formula & functional & binding energy [meV] & rms radius [nm] & freeze-out temperature [K] \\
\hline
InP:Cd ([Cd] = 3×10¹⁶ cm⁻³, ε = −0.25%) & VASP (r2SCAN) & 47.0 & 2.32 & 130 \\